First-principles data

1. trigonal BaMgPH [P3m1]: PET-OMat-S (machine-learned potential) elastic stiffness c44 33.61 GPa, Hill-averaged Poisson ratio 0.226, longitudinal wave speed c_L in a polycrystal 4.442 km/s, transverse sound velocity v_t of the polycrystalline aggregate 2.644 km/s, Debye temperature (elastic) 313.2 K
2. rhombohedral Al₅P₃BiSb [R3m]: SevenNet-0 (machine-learned potential) elastic stiffness c44 15.14 GPa, Hill-averaged Poisson ratio 0.346, longitudinal wave speed c_L in a polycrystal 4.880 km/s, transverse sound velocity v_t of the polycrystalline aggregate 2.366 km/s, Debye temperature (elastic) 273.2 K